1. Cl-passivated Si(001)-(2×1) with −1.5% biaxial in-plane strain, reaction SiH4(g) + Cl* → H* + SiH3Cl(g) (exchange with a surface group; the two bonds swap partners) at a surface Si atom, in-plane supercell area 2.29 nm²: r2SCAN+rVV10 zero-point energy correction to the activation energy from the adsorbed state 0.01 eV, ZPE contribution to the saddle-point energy relative to the separated reactants 0.04 eV, zero-point vibrational contribution to ΔE_ads in the pre-reaction state 0.03 eV, zero-point correction to ΔE_rxn, from the separated reactants to the separated products 0.03 eV
2. amorphous SiO2 with 4.1 × 10¹⁴ Si-CH3 groups/cm², etch step (*O)3Si(CH3) + HF(g) + H2O(g) → (*O)2SiF(CH3) + *OH + H2O(g) (HF breaking the Si-O back bond, with H2O as the proton's relay), four-coordinate Si site, Si-O = 1.62/1.64/1.67 Å and Si-C = 1.85 Å in the initial state, 1.62 Å bond dissociates, 1.45 nm² periodic cell: r2SCAN+rVV10 (remark: one patch of a glass that a learned potential made; one site of one small amorphous model) ZPE correction to the activation energy from the adsorbed state -0.04 eV, vibrational zero-point correction to the saddle-point energy relative to the infinitely separated reactants 0.13 eV, ΔZPE for co-adsorption of both molecules prior to reaction 0.17 eV